Computed values

BiGa2S4 (No. 126) (temperature: 600, bands: hse06, doping: 19) was studied in Boltzmann transport at a constant relaxation time (r²SCAN's bands fitted to HSE06's, with spin-orbit coupling), where its p-type Seebeck coefficient S (10¹⁹ cm⁻³, 600 K, CRTA) equals 529 μV/K, its m*_cond (10¹⁹ holes/cm³, 600 K) equals 2.93 m_e, its complexity factor at 600 K under 10¹⁹ cm⁻³ hole doping equals 1.1, its p-type power factor maximised over carrier concentration at 600 K for a 10 fs scattering time equals 17.4 μW/(cm K²), its maximum p-type power factor along the best axis at 600 K (τ = 10 fs) equals 32.6 μW/(cm K²) and its thermoelectric power factor (PF) anisotropy ratio, best/worst axis, with hole doping optimised for the best axis (T = 600 K) equals 2.9.
SiTeS (P21/c) (temperature: 600, bands: hse06, doping: 19) was studied in Boltzmann transport at a constant relaxation time (r²SCAN's bands fitted to HSE06's, with spin-orbit coupling), where its p-type Seebeck coefficient S (10¹⁹ cm⁻³, 600 K, CRTA) equals 564 μV/K, its m*_cond (10¹⁹ holes/cm³, 600 K) equals 3.83 m_e, its complexity factor at 600 K under 10¹⁹ cm⁻³ hole doping equals 1.1, its p-type power factor maximised over carrier concentration at 600 K for a 10 fs scattering time equals 19.2 μW/(cm K²), its maximum p-type power factor along the best axis at 600 K (τ = 10 fs) equals 24.7 μW/(cm K²) and its thermoelectric power factor (PF) anisotropy ratio, best/worst axis, with hole doping optimised for the best axis (T = 600 K) equals 1.6.